DFT results

Compound & Symmetry & System & Theory & Remark & Result & observed \\
\hline
AlB$_{3}$P$_{2}$Sb$_{2}$ & Cmm2, orthorhombic & - & r2SCAN & - & energy of formation 0.15 eV/atom & - \\
AlSiP & R3m, rhombohedral & - & PBEsol on HSE06 bands+SOC & doubtful & electron mobility at 300 K (along c) 144.4 cm²/(V s) & - \\
CaMn$_{2}$P$_{2}$ & P-3m1, trigonal & - & HSEsol & doubtful: it relaxed to a cell whose proportions differ from the given one's by over 8% & lowest optical phonon at the zone centre (negative if imaginary) 126.7 cm⁻¹ & - \\
Cd$_{4}$HgSe$_{5}$ & R3m, rhombohedral & - & r2SCAN & - & volume 29.0 Å³/atom & - \\
GaAlO$_{2}$ & R-3m, rhombohedral & - & rev-vdW-DF2 & without LO-TO splitting & top optical phonon 692 cm-1 & - \\
Zr$_{3}$S$_{3}$SeTe$_{2}$ & Cm, monoclinic & biaxially strained by +3% in the (001) plane, cell otherwise fixed & LDA & - & calculated band gap 0.00 eV & - \\
BiFeB$_{2}$O$_{6}$ & R-3, rhombohedral & in the unit cell of YFeB$_{2}$O$_{6}$ & HSE06 & without LO-TO splitting & top optical phonon 1299 cm-1 & - \\
SrNbP$_{2}$O$_{8}$ & C2/m, monoclinic & - & WC & doubtful: a missing or small moment may come from starting with too little spin, or none & density of states within about 0.4 eV of the Fermi level 0.450 states/eV per atom & - \\
Ba$_{2}$Pd$_{2}$SiGe$_{5}$ & Amm2, orthorhombic & - & r2SCAN & - & lowest optical phonon at the zone centre (negative if imaginary) 80.56 cm⁻¹ & - \\
Rb$_{2}$SeCl$_{4}$IBr & I4mm, tetragonal & - & r2SCAN & doubtful: the cell and its end members may not have kept one structure & energy of mixing from Rb2SeCl4Br2 and Rb2SeCl4I2 in the I4/mmm structure 4.611 meV/atom & - \\
CsKH$_{4}$N$_{2}$ & Pm, monoclinic & - & RPA@r2SCAN & doubtful: it includes the strain energy of another functional's geometry & energy of formation -0.33 eV/atom & - \\
Ba$_{2}$CdH$_{6}$ & Fm-3m, cubic & - & vdW-DF3-opt2 & - & volume 14.9 Å³/atom & - \\
ZrGeO4 & Cmmm & - & GAM & - & lowest optical phonon at the zone centre (negative if imaginary) 134.2 cm⁻¹; mean electronic relative permittivity 4.886; long-wavelength refractive index (mean over directions) 2.210 & - \\
AgCuZnSiSe$_{4}$ & I-4, tetragonal & - & HSE03+SOC & - & elastic Debye temperature 248.0 K & - \\
LaHfCu2 & P4/mmm & - & HISS & - & bulk modulus 82 GPa & - \\
CsLiZnO2 & P3m1 & - & TM & doubtful: the cell isn't fully relaxed & energy of formation -1.45 eV/atom & - \\
HfRhNiCu & Pmmm & -1.6% biaxial strain in the (001) plane & PBEsol & - & density of states within about 0.2 eV of the Fermi level 0.265 states/eV per atom; mean Fermi velocity 3.013 10⁵ m/s; energy relative to the unstrained cell 7.006 meV/atom; mean in-plane stress, positive in tension -5.348 GPa & - \\
rock salt CaSe & - & - & r2SCAN & - & bulk modulus 52 GPa & bulk modulus 52 GPa (298 K, isothermal) \\
Na$_{2}$PtS$_{2}$ & Immm, orthorhombic & - & r2SCAN & - & static permittivity 12.8 & - \\
ZnSb2Se & R3m & - & rVV10 & - & bulk modulus 33 GPa & - \\
Ba$_{2}$AgAuO$_{4}$ & C2/m, monoclinic & - & HSE06 & - & volume 17.9 Å³/atom & - \\
ZrTi$_{2}$InC & P4/mmm, tetragonal & - & r2SCAN & - & resistivity times mean free path, ρλ (along c) 13.46 10⁻¹⁶ Ω m² & - \\
MgLa$_{2}$SiO$_{6}$ & C2/m, monoclinic & - & r2SCAN & - & static permittivity 24.5 & - \\
SrAg$_{2}$S$_{2}$ & I4$_{1}$/amd, tetragonal & - & vdW-DF & - & volume 25.5 Å³/atom & - \\
hexagonal delafossite YCuO$_{2}$ & - & -0.8% uniaxial deformation along [0001] & PBEsol+U & - & energy relative to the unstrained cell 0.718 meV/atom; uniaxial stress, positive in tension -1.746 GPa & - \\
D022 TaPd3 & I4/mmm & +2.4% uniaxial strain along [100] & PET-MAD-S 1.6 (machine-learned potential) & without LO-TO splitting & top optical phonon 208 cm-1 & - \\
TiNiPd$_{2}$ & P4/mmm, tetragonal & - & PET-OMat-S (machine-learned potential) & - & energy of formation -0.56 eV/atom & - \\
SnSi$_{7}$ & I-42m, tetragonal & under 1 GPa & r2SCAN & - & change in volume -1.107 % & - \\
nine-layer rhombohedral BaRuO$_{3}$ & - & - & PBEsol & doubtful: the average over energy may be far from the value at the Fermi level itself, and can even change the other way & density of states within about 0.4 eV of the Fermi level 0.590 states/eV per atom & - \\
HfSn$_{2}$SiO$_{8}$ & Cmm2, orthorhombic & - & LDA & doubtful: it includes the strain energy of another functional's geometry & energy of formation -2.68 eV/atom & - \\
Ag$_{2}$SiSn & P4/mmm, tetragonal & - & PBEsol & - & volume 18.5 Å³/atom & - \\
Rb$_{2}$TeBr$_{3}$Cl$_{3}$ & Cm, monoclinic & - & PBEsol & - & energy of formation -1.27 eV/atom & - \\